Simulation summary

PBEsol on HSE06 geometries gives Sn on Hf's site next to W on Hf's site in monoclinic HfO2 [P21/c] (charge +1, spin 1/2, about C1 symmetry, nucleus: Hf with 7 O at 2.03 to 2.23 Å, 3.43 Å from the atom with the most spin) a local spin population from Voronoi analysis of 0.008 electrons. hybrid DFT (HSE06) gives Au_Si-Bi_Si in diamond cubic Si [Fd-3m] (charge -1, spin 1/2, about C1 symmetry, nucleus: Bi with 3 Si at 2.62 Å and 1 Au at 2.78 Å, part of the defect, 3.81 Å from the atom with the most spin) a local spin population from Voronoi analysis of 0.006 electrons, a site-projected net spin of s character (PAW sphere) of -0.001 electrons, a local p-channel spin population (PAW-sphere projection) of -0.001 electrons and a N_d↑ − N_d↓ in the atom's PAW sphere of 0.003 electrons. r2SCAN on HSE06 geometries predicts that Mg_Si-Mg_Si in 4H-SiC [P63mc] (4H polytype, charge +1, spin 5/2, on the hexagonal site of Si and the quasi-cubic site of Si, about Cs symmetry, nucleus: Si with 4 C at 1.84 to 1.88 Å, 3.89 Å from the atom with the most spin, mean of 2 alike) has a local spin population from Voronoi analysis of 0.004 electrons. hybrid DFT (HSE06) predicts that Si_Ga-Si_Ga in zinc-blende GaP (charge +1, spin 1/2, about C2v symmetry, nucleus: P with 1 Si at 2.27 Å and 3 Ga at 2.37 to 2.39 Å, 2.27 Å from the atom with the most spin, mean of 2 alike) has a local spin population from Voronoi analysis of 0.074 electrons, a site-projected net spin of s character (PAW sphere) of 0.012 electrons, a local p-channel spin population (PAW-sphere projection) of 0.018 electrons and a N_d↑ − N_d↓ in the atom's PAW sphere of 0.007 electrons. DD-PBE0 on HSE06 geometries gives Ca_Al-F_O in α-Al2O3 [R-3c] (charge +2, spin 1, about C1 symmetry, nucleus: Ca with 1 F at 2.10 Å and 5 O at 2.14 to 2.28 Å, part of the defect, 4.06 Å from the atom with the most spin) a local spin population from Voronoi analysis of 0.026 electrons. DD-PBE0 on HSE06 geometries predicts that Mg_Zr-Y_Zr in monoclinic ZrO2 (charge 0, spin 1/2, about C1 symmetry, nucleus: Y with 7 O at 2.17 to 2.40 Å, part of the defect, 3.23 Å from the atom with the most spin) has a local spin population from Voronoi analysis of 0.004 electrons. PBEsol on HSE06 geometries gives Rh_Sn in rutile SnO2 [P42/mnm] (charge +1, spin 1, about D2h symmetry, nucleus: Sn with 6 O at 2.06 to 2.08 Å, 5.87 Å from the atom with the most spin, mean of 4 alike) a local spin population from Voronoi analysis of 0.000 electrons. r2SCAN on HSE06 geometries gives Sr_Hf-Ta_Hf in HfZrO4 [Pc] (polar orthorhombic phase, Hf and Zr in alternate (001) planes, charge 0, spin 1/2, about C1 symmetry, nucleus: Ta with 7 O at 1.85 to 2.28 Å, part of the defect, 3.74 Å from the atom with the most spin) (remark: this charge is never the stable one) a local spin population from Voronoi analysis of 0.000 electrons. hybrid DFT (HSE06) predicts that Cr on Ti's site in rutile TiO2 [P42/mnm] (charge -1, spin 3/2, about D2h symmetry, nucleus: Ti with 6 O at 1.89 to 2.00 Å, 2.91 Å from the atom with the most spin, mean of 2 alike) has a local spin population from Voronoi analysis of 0.008 electrons, a site-projected net spin of s character (PAW sphere) of 0.001 electrons and a N_d↑ − N_d↓ in the atom's PAW sphere of 0.007 electrons. DD-PBE0 on HSE06 geometries gives Ni_Si in sinoite (Si2N2O) (charge -1, spin 3/2, about C1 symmetry, nucleus: Ni with 1 O at 1.78 Å and 3 N at 1.87 to 1.88 Å, part of the defect and with the most spin) a local spin population from Voronoi analysis of 2.128 electrons.